Calculated properties

Calculations on MnFePtNi [P4mm] with r2SCAN+rVV10 yield a density of states within about 0.2 eV of the Fermi level of 0.566 states/eV per atom, a mean Fermi velocity of 4.867 10⁵ m/s, a spin polarisation near the Fermi level of -47.52 % and a largest spin moment on one atom of 3.741 μB.

Calculations on orthorhombic NiAg2Al5 [Pmm2, no. 25] (under biaxial strain of +1.2% in the (001) plane) with EAM (force field) (remark: doubtful: it relaxed to a cell whose proportions differ from the given one's by over 8%) yield an energy relative to the unstrained cell of 2.277 meV/atom and a mean in-plane stress, positive in tension of 1.866 GPa.

With PBEsol, we obtain for rhombohedral ordered Si0.5Ge0.5 [R3m, no. 160] (under biaxial strain of -0.5% in the (11-20) plane) a lattice constant a of 3.910 Å, a lattice constant c of 38.19 Å, a density of 3.955 g/cm³, a mean distance to the nearest neighbour of 2.379 Å, a shortest distance from Ge to its first shell of neighbours of 2.390 Å and a longest distance from Ge to its first shell of neighbours of 2.442 Å.

With PBEsol, we obtain for rhombohedral NaBiZr2O6 [R3, no. 146] an elastic constant C13 of 66.54 GPa, an elastic constant C33 of 162.5 GPa, an elastic constant C44 of 60.99 GPa, a Poisson's ratio (Hill average) of 0.272, a longitudinal speed of sound in a polycrystal of 5.603 km/s and a transverse speed of sound in a polycrystal of 3.134 km/s.

Calculations on cubic TiRu2Al [Fm-3m, no. 225] (at the lattice parameters of TiNi2Al) with PBE+SOC yield a density of states within about 0.2 eV of the Fermi level of 0.788 states/eV per atom and a mean Fermi velocity of 3.643 10⁵ m/s.

With RPBE+D3, we obtain for MgCdZn2Te4 [Pm] a hole mass (harmonic mean over directions) of 0.285 m_e.

Calculations on monoclinic TiSiO4 [P2, no. 3] (under biaxial strain of +3.6% in the (001) plane) with rigid-ion Morse (force field) yield a volume of 16.6 Å³/atom.

Calculations on PbSnCl4 [C2/m] with LDA yield a mean electron mass of 0.77 m_e.

With LDA, we obtain for rhombohedral In2B2PAs3 [R3m, no. 160] a density of 5.479 g/cm³, a mean distance to the nearest neighbour of 2.196 Å, a lattice constant a of 3.702 Å, a lattice constant c of 38.84 Å and a mean distance from the B site to its 4 nearest neighbours of 2.171 Å.

Calculations on monoclinic ordered Hf0.5Zr0.5O2 [Pc, no. 7] with PBE yield a calculated band gap of 3.90 eV.

With PET-OMAD-S (machine-learned potential), we obtain for rhombohedral Li2BiNbO6 [R3, no. 146] an elastic constant C44 of 83.04 GPa, a Poisson's ratio (Hill average) of 0.230, a longitudinal speed of sound in a polycrystal of 5.679 km/s, a transverse speed of sound in a polycrystal of 3.362 km/s and an elastic Debye temperature of 498.0 K.

With revPBE, we obtain for Sc2InGaO6 [R3] (-3% uniaxial strain along [0001]) a mean electron mass of 0.40 m_e.

Calculations on rhombohedral ordered In0.5Sc0.25Al0.25N [R3m, no. 160] with PBEsol (remark: doubtful) yield a hole mass (harmonic mean over directions) of 0.604 m_e.

Calculations on antifluorite Li2Te [Fm-3m] with PBEsol yield a mean electron mass of 0.35 m_e.

With PBE+D3(BJ), we obtain for AuAlTeSe [Pmm2] a longest distance from Te to its first shell of neighbours of 2.790 Å.

As measured, TiO2 (anatase, I41/amd) has a smallest direct gap of 3.5 eV. With HSE06, we obtain for hexagonal TiO2 [P6_3/mmc, no. 194] a calculated smallest direct gap of 4.875 eV.